crystal	case	functional	remark	Arrhenius activation energy for product desorption into the gas phase at 250 °C [eV]	log10(ν<sub>des</sub> / s⁻¹) of the gaseous product at 250 °C	log10 of the desorption rate constant of the gaseous product in s⁻¹ at 250 °C
(101) face of α-cristobalite (SiO<sub>2</sub>) bearing 4.9 silicon–hydrogen bonds per square nanometer	reaction Si-H* + RuCp2 → Si-Ru(C5H5)* + CpH (RuCp2 = bis(cyclopentadienyl)ruthenium), supercell area 1.63 nm², p<sub>gas</sub> = 10 Pa	transition-state theory on r²SCAN+rVV10	not checked against measurements	0.64	17.0	10.8